DFT results

orthorhombic TiCo₂NiSi₂ (No. 31) by DFT-LDA -> calculated energy band gap 0.0 eV
monoclinic Pb₃Zn₂S₂Te₃(010) slab (No. 8), 8.2 Å thick film by HSE06 hybrid DFT -> calculated energy band gap 1.6 eV
monoclinic Y₃Ag₃Al₈ (No. 12), silicon on the aluminum site (5-fold site), 1 out of 16 by HSE06 hybrid DFT -> ΔE_sub 0.3 eV
rhombohedral Ba₃CaRh₈In₄ (No. 166) by DFT (PBEsol) -> E_f -0.3 eV atom⁻¹
tetragonal Ca₂Ag₄Zn₃Al (No. 115), neutral silver vacancy (site 2 of 3), 30-atom supercell by r²SCAN+SOC (remark: doubtful) -> DOS near E_F (about ±0.4 eV) 0.403 states/eV per atom
NbAu₄, (0001) slab, t_film ≈ 12 Å, surface ∥ parent {111}_cubic, outermost Au → Ni by MGGAC (remark: doubtful) -> magnetic moment per atom 0.4 μB/atom
SnTe (Pnma) by DFT-LDA -> calculated HOMO-LUMO gap 0.114 eV
monoclinic Pd₈CuIn₂(100) slab (No. 12), 6.7 Å thick film by HSE06 hybrid DFT -> calculated energy band gap 0.0 eV
hexagonal Na₆AsBi(11-20) slab (No. 187), 5.2 Å thick film by DFT (PBEsol) -> EA 2.6 eV
orthorhombic TaMo₂BC (No. 26) by rSCAN (remark: doubtful: it includes the strain energy of another functional's geometry) -> E_f -0.1 eV atom⁻¹
tetragonal MgPd₇As₂Te₂ (No. 139) by r2SCAN meta-GGA -> lattice parameter a 3.944 Å, lattice parameter c 29.36 Å
rhombohedral Li₄SrAs₂(11-20) slab (No. 166), 6.6 Å thick film by HSE06 hybrid DFT -> EA 3.1 eV
monoclinic Ta₅In (No. 12), molybdenum on the tantalum site (site 1 of 3), 1 out of 20 by DFT (PBEsol) -> DOS near E_F (about ±0.4 eV) 0.848 states/eV per atom
rhombohedral CaHf₂Ni₉ (No. 166), neutral hafnium vacancy, 36 atoms per supercell, pure elements as reference by PET-OMat-S (machine-learned potential) -> formation energy 2.8 eV
monoclinic MgCdSeTe(010) slab (No. 9), 13.2 Å thick film by HSE06 hybrid DFT -> nearest-neighbor distance averaged over all atoms 2.630 Å, height difference between the highest and lowest nuclei in the film 11.68 Å, minimum atomic pair distance r_min 2.513 Å
MgLaPd2Al (P4/nmm), (100) surface, 10.7 Å film by HISS -> vacuum work function 3.5 eV